Simulation summary

| formula | symmetry | case | method | remark | result |
|---|---|---|---|---|---|
| Ti$_{6}$VSb$_{2}$ | P$\bar{6}$2m | - | mBEEF | - | electronic DOS in a window of about ±0.4 eV centered on the Fermi energy 1.000 states/eV per atom |
| Ti$_{2}$Co$_{2}$Cu | P4/mbm | - | GGA-PBEsol | - | C$_{33}$ 255.5 GPa; C$_{44}$ 70.01 GPa; Hill-averaged Poisson ratio 0.338; v$_{L}$ (polycrystal) 6.036 km s⁻¹; S-wave velocity of the polycrystalline material 2.986 km s⁻¹; θ$_{D}$ from the mean sound velocity 427.3 K |
| SrAl$_{4}$Ga$_{2}$ | Pmm2 | - | r²SCAN | - | volume per atom 21 A^3/atom |
| ordered MoS$_{1.5}$Te$_{0.5}$ | Pmc2$_{1}$ | - | HSE | - | calculated largest energy gap near the Fermi level 1.248 eV; calculated ε(lowest unoccupied) − ε(highest occupied) 1.248 eV |
| BaPt4Si4 | I4/m | (001) surface, 9.2 Å film | r2SCAN+SOC | - | electronic DOS in a window of about ±0.2 eV centered on the Fermi energy 0.333 states/eV per atom |
| CrPd$_{3}$ | Pm$\bar{3}$m | - | GGA-PBEsol | - | electronic DOS in a window of about ±0.4 eV centered on the Fermi energy 1.249 states/eV per atom; spin polarization ratio near the Fermi energy 52.43 %; largest atomic spin magnetic moment 2.708 μB; magnetocrystalline anisotropy energy (positive for an easy axis) 0.000 meV per atom; MAE density (easy axis if positive) 0.000 MJ/m³; orbital moment m$_{orb}$ of the most strongly magnetic element 0.023 μB |
| ordered Hf$_{0.4}$Zr$_{0.6}$Se$_{1.4}$Te$_{0.6}$ | Cm | 2D sheet, number of layers: 2 | r2SCAN+D3(BJ) | doubtful: the gap is so narrow that the bands may be crossed or inverted | calculated minimum direct band gap 0.162 eV |
| MnAt$_{2}$ | C2/m | - | B3PW91 | - | calculated largest energy gap near the Fermi level 3.107 eV; calculated ε(lowest unoccupied) − ε(highest occupied) 3.107 eV; largest atomic spin magnetic moment 4.500 μB |
| tetragonal SrTiO3 | I4/mcm | Zn substituting for Ti, 1 in 8 | r²SCAN | - | a 5.530 Å; c-axis length 7.833 Å; average distance from the dopant site to its 6 nearest neighbors 2.012 Å; atomic volume change ΔΩ/Ω$_{0}$ 0.514 % |
| FePtPd$_{2}$Ni$_{4}$ | Pmmm | Au$_\text{Ni}$ (next to 4 Ni, 4 Pd and 4 Pt), 1 of 16 replaced | LDA | doubtful: it includes the strain energy of another functional's geometry | energy of substitution 0.5 eV |
| In$_{5}$AlP$_{4}$As$_{2}$ | Pm | Cd$_\text{Al}$, 1 of 4 replaced | MS1 | doubtful: it includes the strain energy of another functional's geometry | energy of substitution 1.9 eV |
| In$_{3}$Ga$_{3}$PSb$_{5}$ | Cm | B$_\text{Ga}$ (site 1 of 3), 11.1% B-doped | r2SCANh | doubtful: differences from other cells or methods may come from unequal k-meshes, smearings or other settings | calculated largest energy gap near the Fermi level 0.689 eV; calculated ε(lowest unoccupied) − ε(highest occupied) 0.689 eV |
| (100)-oriented Sc$_{2}$ZnAl$_{2}$ surface | P4/mbm | t$_{film}$ = 6.5 Å | LDA | doubtful: it includes the strain energy of another functional's geometry | surface energy 1.7 J/m2 |
| Ag3SbTe4 | C2/m | As substituting for Te (next to 4 Ag and 2 Sb), 1 in 12 | r²SCAN | - | energy of substitution 0.6 eV |
| (001)-oriented Ag$_{4}$TeO$_{5}$ surface | I4/m | t$_{film}$ = 7.8 Å | rev-vdW-DF2 | doubtful: it includes the strain energy of another functional's geometry | surface energy 0.7 J/m2 |
| ordered Sn$_{0.5}$Ge$_{0.5}$Se | P2$_{1}$/m | 2D sheet, 1-layer | rVV10 | - | cleavage energy E$_{cl}$ 0.5 J/m2 |
| (110)-oriented ordered PdIn$_{0.75}$Al$_{0.25}$ surface | P4/mmm | t$_{film}$ = 4.4 Å | SevenNet-0 (machine-learned potential) | - | surface energy 0.8 J/m2 |
| MgZrSb | - | (100)-oriented film, approximately 11 Å thick, indexed in the ordered unit cell, with Zn on the outermost Mg sites | HSE | - | calculated E$_{gap}$ 0.0 eV |
| TiSn$_{3}$NbS$_{10}$ | P3m1 | neutral Ti$_\text{Sn}$ (site 2 of 3), 45 atoms per supercell | r²SCAN | - | electronic DOS in a window of about ±0.4 eV centered on the Fermi energy 0.232 states/eV per atom |
| (010)-oriented CoFe$_{2}$Se$_{4}$ surface | C2/m | t$_{film}$ = 5.2 Å | SevenNet-l3i5 (machine-learned potential) | - | surface energy 0.4 J/m2 |
| In6Al5GeP10Sb2 | Cm | close pair | HSE | doubtful: it includes the strain energy of another functional's geometry | pair interaction energy (negative = attractive) 0.038 eV |
| Zr$_{2}$TiRh$_{3}$ | Immm | neutral Rh$_\text{Zr}$, pure-element reservoirs, 36-atom supercell | r2SCAN+rVV10 | doubtful: it includes the strain energy of another functional's geometry | formation enthalpy 1.9 eV |
| Ru$_{2}$O$_{5}$ | C2/c | Cl$_\text{O}$ (site 3 of 3), 1 of 20 replaced | r2SCAN+D3(BJ) | - | electronic DOS in a window of about ±0.4 eV centered on the Fermi energy 0.618 states/eV per atom |
| HfPd$_{5}$Cu$_{2}$ | C2/m | neutral Pd$_\text{Cu}$, 32 atoms per supercell | r²SCAN | - | electronic DOS in a window of about ±0.4 eV centered on the Fermi energy 0.284 states/eV per atom |
| (010)-oriented IrSiTe surface | P2$_{1}$/c | t$_{film}$ = 6.3 Å | TASK | - | calculated minimum direct band gap 0.437 eV |
| Fe$_{5}$Sn$_{7}$ | I4mm | In$_\text{Sn}$ (site 1 of 3), 1 of 21 replaced | PBEsol+DMFT | - | maximum long-time d-shell magnetic moment in the paramagnetic phase 1.697 μB; largest instantaneous d-electron local moment 2.275 μB |
| FeCu4Se2S2 | Fmm2 | - | rMS-RPBEl | doubtful: it includes the strain energy of another functional's geometry | ΔH$_{mix}$ relative to FeCu$_{4}$S$_{4}$ (I$\bar{4}$2m) and FeCu$_{4}$Se$_{4}$ (I$\bar{4}$2m) 4.193 meV per atom |
| (100)-oriented Mn$_{5}$ZnGa$_{2}$ surface | I4/mmm | t$_{film}$ = 7.5 Å | GGA-PBEsol | doubtful: the cells may be in different spin or electronic states, so their differences needn't come from the stated change | magnetic moment per atom 1.2 μ_B/atom |
| (100)-oriented Ca$_{4}$BiTe$_{2}$Br surface | I4/mmm | t$_{film}$ = 6.3 Å | GGA-PBEsol | - | surface energy 0.3 J/m2 |
| Sc$_{2}$SbTe | P4/mmm | P$_\text{Te}$, 1 of 8 replaced | SevenNet-0 (machine-learned potential) | - | energy of substitution -0.7 eV |
| NiSiO$_{3}$ | C2/c | - | GGA-PBEsol | - | magnetic moment per atom 0.4 μ_B/atom |
| Ni2BiS | Pmma | - | r2SCAN+rVV10 | - | ΔH$_{f}$ -0.3 eV/atom |